DFT results

At the r²SCAN level, C at the In position in c-In2O3 (C2-symmetric In site, charge +1, C relaxed off the site, like an interstitial beside a vacancy) shows a shortest C–O distance among the neighbors of C and of its initial site of 1.27 angstrom, a d(C–O) for the 2nd closest O neighboring C or its starting site of 1.31 angstrom, a C–O distance for the 3rd nearest O atom among the neighbors of C and of its initial site of 1.32 angstrom, a carbon–oxygen separation for the 4th to 5th nearest O atoms in the combined coordination environment of C and its original site of 3.12 angstrom and a carbon–oxygen separation for the 6th closest O in the combined coordination environment of C and its unrelaxed site of 3.37 angstrom.